| Formula | Symmetry | Case | Theory | Remark | Substitution energy E_sub [eV] |
|---|---|---|---|---|---|
| trigonal TaW2MoN4 | P-3m1, No. 164 | Bi substituting for Ta (Bi_Ta), 1 of 4 replaced | rVV10 | doubtful: it includes the strain energy of another functional's geometry | 6.00 |